DFT results

* BaLaCuO2(BO3) in P4bm: DFT (r2SCAN) F_vib including zero-point energy at 50 K 69 meV atom⁻¹, F_vib including zero-point energy at 100 K 67 meV atom⁻¹, F_vib including zero-point energy at 200 K 55 meV atom⁻¹, F_vib including zero-point energy at 298 K 36 meV atom⁻¹, F_vib including zero-point energy at 600 K -59 meV atom⁻¹, F_vib including zero-point energy at 1000 K -239 meV atom⁻¹
* Y4C3 in I-43d, #220: DFT (r2SCAN) F_vib including zero-point energy at 50 K 49 meV atom⁻¹, F_vib including zero-point energy at 100 K 46 meV atom⁻¹, F_vib including zero-point energy at 200 K 33 meV atom⁻¹, F_vib including zero-point energy at 298 K 10 meV atom⁻¹, F_vib including zero-point energy at 600 K -98 meV atom⁻¹, F_vib including zero-point energy at 1000 K -298 meV atom⁻¹
* GeTe2 in I-42d, #122: r2SCAN+rVV10 F_vib including zero-point energy at 50 K 20 meV atom⁻¹, F_vib including zero-point energy at 100 K 12 meV atom⁻¹, F_vib including zero-point energy at 200 K -18 meV atom⁻¹, F_vib including zero-point energy at 298 K -60 meV atom⁻¹, F_vib including zero-point energy at 600 K -231 meV atom⁻¹, F_vib including zero-point energy at 1000 K -519 meV atom⁻¹
* Cu2Si2As3P in C2, #5: DFT (r2SCAN) F_vib including zero-point energy at 50 K 40 meV atom⁻¹, F_vib including zero-point energy at 100 K 37 meV atom⁻¹, F_vib including zero-point energy at 200 K 21 meV atom⁻¹, F_vib including zero-point energy at 298 K -5 meV atom⁻¹, F_vib including zero-point energy at 600 K -125 meV atom⁻¹, F_vib including zero-point energy at 1000 K -343 meV atom⁻¹
* Ca3As4 in Fdd2, #43: r2SCAN+rVV10 F_vib including zero-point energy at 50 K 28 meV atom⁻¹, F_vib including zero-point energy at 100 K 24 meV atom⁻¹, F_vib including zero-point energy at 200 K 3 meV atom⁻¹, F_vib including zero-point energy at 298 K -28 meV atom⁻¹, F_vib including zero-point energy at 600 K -168 meV atom⁻¹, F_vib including zero-point energy at 1000 K -414 meV atom⁻¹
* ferroelectric KH2PO4: DFT (r2SCAN) F_vib including zero-point energy at 50 K 135 meV atom⁻¹, F_vib including zero-point energy at 100 K 134 meV atom⁻¹, F_vib including zero-point energy at 200 K 125 meV atom⁻¹, F_vib including zero-point energy at 298 K 111 meV atom⁻¹, F_vib including zero-point energy at 600 K 42 meV atom⁻¹, F_vib including zero-point energy at 1000 K -94 meV atom⁻¹
* Mg10Si3O14F4 in Pnnm, #58: DFT (r2SCAN) F_vib including zero-point energy at 50 K 81 meV atom⁻¹, F_vib including zero-point energy at 100 K 81 meV atom⁻¹, F_vib including zero-point energy at 200 K 76 meV atom⁻¹, F_vib including zero-point energy at 298 K 66 meV atom⁻¹, F_vib including zero-point energy at 600 K -1 meV atom⁻¹, F_vib including zero-point energy at 1000 K -142 meV atom⁻¹
* Lu6UO12 in R-3, #148: DFT (r2SCAN) F_vib including zero-point energy at 50 K 58 meV atom⁻¹, F_vib including zero-point energy at 100 K 56 meV atom⁻¹, F_vib including zero-point energy at 200 K 45 meV atom⁻¹, F_vib including zero-point energy at 298 K 25 meV atom⁻¹, F_vib including zero-point energy at 600 K -72 meV atom⁻¹, F_vib including zero-point energy at 1000 K -257 meV atom⁻¹
* Ni3Ga7 in Im-3m: DFT (r2SCAN) F_vib including zero-point energy at 50 K 29 meV atom⁻¹, F_vib including zero-point energy at 100 K 25 meV atom⁻¹, F_vib including zero-point energy at 200 K 5 meV atom⁻¹, F_vib including zero-point energy at 298 K -26 meV atom⁻¹, F_vib including zero-point energy at 600 K -165 meV atom⁻¹, F_vib including zero-point energy at 1000 K -408 meV atom⁻¹
* NiAs-type AlP in P63/mmc: DFT (r2SCAN) F_vib including zero-point energy at 50 K 48 meV atom⁻¹, F_vib including zero-point energy at 100 K 46 meV atom⁻¹, F_vib including zero-point energy at 200 K 36 meV atom⁻¹, F_vib including zero-point energy at 298 K 17 meV atom⁻¹, F_vib including zero-point energy at 600 K -83 meV atom⁻¹, F_vib including zero-point energy at 1000 K -273 meV atom⁻¹
* Pt2Te3 in R-3m, #166: r2SCAN+rVV10 F_vib including zero-point energy at 50 K 23 meV atom⁻¹, F_vib including zero-point energy at 100 K 17 meV atom⁻¹, F_vib including zero-point energy at 200 K -7 meV atom⁻¹, F_vib including zero-point energy at 298 K -43 meV atom⁻¹, F_vib including zero-point energy at 600 K -197 meV atom⁻¹, F_vib including zero-point energy at 1000 K -462 meV atom⁻¹
* monoclinic Pb3(PO4)2 in C2/c: r2SCAN+rVV10 F_vib including zero-point energy at 50 K 72 meV atom⁻¹, F_vib including zero-point energy at 100 K 69 meV atom⁻¹, F_vib including zero-point energy at 200 K 53 meV atom⁻¹, F_vib including zero-point energy at 298 K 31 meV atom⁻¹, F_vib including zero-point energy at 600 K -73 meV atom⁻¹, F_vib including zero-point energy at 1000 K -264 meV atom⁻¹
* KPrPdO3 in C2/m: DFT (r2SCAN) F_vib including zero-point energy at 50 K 49 meV atom⁻¹, F_vib including zero-point energy at 100 K 47 meV atom⁻¹, F_vib including zero-point energy at 200 K 33 meV atom⁻¹, F_vib including zero-point energy at 298 K 11 meV atom⁻¹, F_vib including zero-point energy at 600 K -97 meV atom⁻¹, F_vib including zero-point energy at 1000 K -297 meV atom⁻¹
* Al2TeSe2 in I41md, #109: r2SCAN+rVV10 F_vib including zero-point energy at 50 K 36 meV atom⁻¹, F_vib including zero-point energy at 100 K 31 meV atom⁻¹, F_vib including zero-point energy at 200 K 11 meV atom⁻¹, F_vib including zero-point energy at 298 K -19 meV atom⁻¹, F_vib including zero-point energy at 600 K -152 meV atom⁻¹, F_vib including zero-point energy at 1000 K -388 meV atom⁻¹
* Mn2Co3Ga in P-3m1, #164: DFT (r2SCAN) F_vib including zero-point energy at 50 K 41 meV atom⁻¹, F_vib including zero-point energy at 100 K 39 meV atom⁻¹, F_vib including zero-point energy at 200 K 27 meV atom⁻¹, F_vib including zero-point energy at 298 K 5 meV atom⁻¹, F_vib including zero-point energy at 600 K -105 meV atom⁻¹, F_vib including zero-point energy at 1000 K -309 meV atom⁻¹
* Pb2HgO2I2 in C2/m: r2SCAN+rVV10 F_vib including zero-point energy at 50 K 27 meV atom⁻¹, F_vib including zero-point energy at 100 K 19 meV atom⁻¹, F_vib including zero-point energy at 200 K -10 meV atom⁻¹, F_vib including zero-point energy at 298 K -49 meV atom⁻¹, F_vib including zero-point energy at 600 K -213 meV atom⁻¹, F_vib including zero-point energy at 1000 K -488 meV atom⁻¹
* RbLiCrO4 in P31c, #159: DFT (r2SCAN) F_vib including zero-point energy at 50 K 69 meV atom⁻¹, F_vib including zero-point energy at 100 K 66 meV atom⁻¹, F_vib including zero-point energy at 200 K 52 meV atom⁻¹, F_vib including zero-point energy at 298 K 31 meV atom⁻¹, F_vib including zero-point energy at 600 K -71 meV atom⁻¹, F_vib including zero-point energy at 1000 K -259 meV atom⁻¹
* GdYScSbO7 in Imma: DFT (r2SCAN) F_vib including zero-point energy at 50 K 65 meV atom⁻¹, F_vib including zero-point energy at 100 K 63 meV atom⁻¹, F_vib including zero-point energy at 200 K 54 meV atom⁻¹, F_vib including zero-point energy at 298 K 37 meV atom⁻¹, F_vib including zero-point energy at 600 K -50 meV atom⁻¹, F_vib including zero-point energy at 1000 K -222 meV atom⁻¹
* calcium bromapatite (Ca5(PO4)3Br): DFT (r2SCAN) F_vib including zero-point energy at 50 K 79 meV atom⁻¹, F_vib including zero-point energy at 100 K 77 meV atom⁻¹, F_vib including zero-point energy at 200 K 68 meV atom⁻¹, F_vib including zero-point energy at 298 K 51 meV atom⁻¹, F_vib including zero-point energy at 600 K -34 meV atom⁻¹, F_vib including zero-point energy at 1000 K -199 meV atom⁻¹
* NiSeO2 in P1, #1: r2SCAN+U F_vib including zero-point energy at 50 K 56 meV atom⁻¹, F_vib including zero-point energy at 100 K 53 meV atom⁻¹, F_vib including zero-point energy at 200 K 40 meV atom⁻¹, F_vib including zero-point energy at 298 K 18 meV atom⁻¹, F_vib including zero-point energy at 600 K -87 meV atom⁻¹, F_vib including zero-point energy at 1000 K -282 meV atom⁻¹
* BaPtIrO6 in P312, #149: DFT (r2SCAN) F_vib including zero-point energy at 50 K 66 meV atom⁻¹, F_vib including zero-point energy at 100 K 63 meV atom⁻¹, F_vib including zero-point energy at 200 K 52 meV atom⁻¹, F_vib including zero-point energy at 298 K 33 meV atom⁻¹, F_vib including zero-point energy at 600 K -60 meV atom⁻¹, F_vib including zero-point energy at 1000 K -238 meV atom⁻¹
* CaPdPt2O6 in Cmmm, #65: DFT (r2SCAN) F_vib including zero-point energy at 50 K 72 meV atom⁻¹, F_vib including zero-point energy at 100 K 71 meV atom⁻¹, F_vib including zero-point energy at 200 K 63 meV atom⁻¹, F_vib including zero-point energy at 298 K 49 meV atom⁻¹, F_vib including zero-point energy at 600 K -30 meV atom⁻¹, F_vib including zero-point energy at 1000 K -190 meV atom⁻¹
* CsTlPb in Cm, #8: DFT (r2SCAN) F_vib including zero-point energy at 50 K 5 meV atom⁻¹, F_vib including zero-point energy at 100 K -10 meV atom⁻¹, F_vib including zero-point energy at 200 K -58 meV atom⁻¹, F_vib including zero-point energy at 298 K -117 meV atom⁻¹, F_vib including zero-point energy at 600 K -345 meV atom⁻¹, F_vib including zero-point energy at 1000 K -707 meV atom⁻¹
* TlCrF4 in C2/c: r2SCAN+U F_vib including zero-point energy at 50 K 47 meV atom⁻¹, F_vib including zero-point energy at 100 K 43 meV atom⁻¹, F_vib including zero-point energy at 200 K 26 meV atom⁻¹, F_vib including zero-point energy at 298 K -1 meV atom⁻¹, F_vib including zero-point energy at 600 K -121 meV atom⁻¹, F_vib including zero-point energy at 1000 K -337 meV atom⁻¹
* BaMn2Sn2 in I4/mmm, #139: DFT (r2SCAN) F_vib including zero-point energy at 50 K 21 meV atom⁻¹, F_vib including zero-point energy at 100 K 15 meV atom⁻¹, F_vib including zero-point energy at 200 K -11 meV atom⁻¹, F_vib including zero-point energy at 298 K -49 meV atom⁻¹, F_vib including zero-point energy at 600 K -209 meV atom⁻¹, F_vib including zero-point energy at 1000 K -481 meV atom⁻¹
* NaSi in C2/c, #15: DFT (r2SCAN) F_vib including zero-point energy at 50 K 34 meV atom⁻¹, F_vib including zero-point energy at 100 K 30 meV atom⁻¹, F_vib including zero-point energy at 200 K 11 meV atom⁻¹, F_vib including zero-point energy at 298 K -19 meV atom⁻¹, F_vib including zero-point energy at 600 K -153 meV atom⁻¹, F_vib including zero-point energy at 1000 K -388 meV atom⁻¹
* LiPd in P-6m2, #187: DFT (r2SCAN) F_vib including zero-point energy at 50 K 43 meV atom⁻¹, F_vib including zero-point energy at 100 K 40 meV atom⁻¹, F_vib including zero-point energy at 200 K 25 meV atom⁻¹, F_vib including zero-point energy at 298 K 0.0 meV atom⁻¹, F_vib including zero-point energy at 600 K -115 meV atom⁻¹, F_vib including zero-point energy at 1000 K -327 meV atom⁻¹
* BaS3 in P21212: r2SCAN+rVV10 F_vib including zero-point energy at 50 K 33 meV atom⁻¹, F_vib including zero-point energy at 100 K 28 meV atom⁻¹, F_vib including zero-point energy at 200 K 6 meV atom⁻¹, F_vib including zero-point energy at 298 K -26 meV atom⁻¹, F_vib including zero-point energy at 600 K -166 meV atom⁻¹, F_vib including zero-point energy at 1000 K -410 meV atom⁻¹
* Ba6Sc2Al4O15 in P2/c, #13: DFT (r2SCAN) F_vib including zero-point energy at 50 K 62 meV atom⁻¹, F_vib including zero-point energy at 100 K 60 meV atom⁻¹, F_vib including zero-point energy at 200 K 48 meV atom⁻¹, F_vib including zero-point energy at 298 K 29 meV atom⁻¹, F_vib including zero-point energy at 600 K -67 meV atom⁻¹, F_vib including zero-point energy at 1000 K -251 meV atom⁻¹
* CaGe2O5 in P-1, #2: DFT (r2SCAN) F_vib including zero-point energy at 50 K 75 meV atom⁻¹, F_vib including zero-point energy at 100 K 74 meV atom⁻¹, F_vib including zero-point energy at 200 K 67 meV atom⁻¹, F_vib including zero-point energy at 298 K 53 meV atom⁻¹, F_vib including zero-point energy at 600 K -24 meV atom⁻¹, F_vib including zero-point energy at 1000 K -181 meV atom⁻¹
* Ba2RhO3F in P4/nmm, #129: DFT (r2SCAN) F_vib including zero-point energy at 50 K 44 meV atom⁻¹, F_vib including zero-point energy at 100 K 41 meV atom⁻¹, F_vib including zero-point energy at 200 K 26 meV atom⁻¹, F_vib including zero-point energy at 298 K 1 meV atom⁻¹, F_vib including zero-point energy at 600 K -115 meV atom⁻¹, F_vib including zero-point energy at 1000 K -328 meV atom⁻¹
* BaNi(SeO4)2 in R-3, #148: r2SCAN+U F_vib including zero-point energy at 50 K 70 meV atom⁻¹, F_vib including zero-point energy at 100 K 68 meV atom⁻¹, F_vib including zero-point energy at 200 K 57 meV atom⁻¹, F_vib including zero-point energy at 298 K 38 meV atom⁻¹, F_vib including zero-point energy at 600 K -54 meV atom⁻¹, F_vib including zero-point energy at 1000 K -230 meV atom⁻¹